When the reaction Ir(acac)(CO)2* + H* → Ir(CO)2* + Hacac* on Ir(100) (Hacac: acetylacetone (enol), acac: acetylacetonate) is calculated with rev-vdW-DF2 (remark: the saddle is only one stage's, and another may be higher; DFT didn't follow the whole path), the Ir-O distance in the transition state (breaking bond) is 2.27 Å, the O-H distance in the transition state (forming bond) is 1.33 Å, the magnitude of the transition state's imaginary frequency (rigid slab) is 799 cm-1, the net Bader charge on the adsorbate in the transition state is -0.25 e and the zero-point correction to the forward barrier is -0.06 eV.